Computed values

| compound | case | functional | remark | result |
|---|---|---|---|---|
| W_Zn + H near the interface of amorphous Al2O3 on amorphous InGaZn4O7 | depth in a-Al2O3 = 0.0 Å, relative to interface 1 | r2SCAN | one site in one model; one charge is only metastable; the passivant doesn't stay bonded at the defect; a lower electronic state wasn't relaxed; includes a wider rearrangement of the stack; its depth differs with its charge; the same calculation in HSE06 missed its lab check | (+2/+1) charge transition level above the VBM of amorphous InGaZn4O7 2.87 eV |
| V_O+NH near the interface of amorphous HfO2 on amorphous InGaZn4O7 | depth in a-InGaZn4O7 = 0.6 Å, relative to interface 1 | HSE06 | one site in one model; a metastable level; the glass itself may hold the carrier; the passivant doesn't stay bonded at the defect; includes a wider rearrangement of the stack; an unsure charge correction; this method missed its lab check | (+5/+4) charge transition level above the VBM of amorphous InGaZn4O7 1.97 eV |